crystal, system, theory, remark, Al···O separation of the attacked centre and the leaving atom [Å], Al–Br_mol distance at the attacked Al [Å], "Br–H distance (Br from the molecule, H the transferred atom) [Å]", distance between the leaving-group oxygen and the transferring hydrogen [Å]
Al3O3N (amorphous), "reaction Al-O + HBr → Al-Br + H-O of one molecule with one Al-O bond, at one 1.95 Å bond picked for a low transition state, with the attacked Al bonded to 4 O and 1 N, and the leaving O to 3 Al at angles of 109° and 138° to the bond, in the product", r2SCAN+rVV10, a learned potential made the glass; other bonds change too; the molecule falls apart with no barrier, 2.91, 2.59, 2.10, 0.98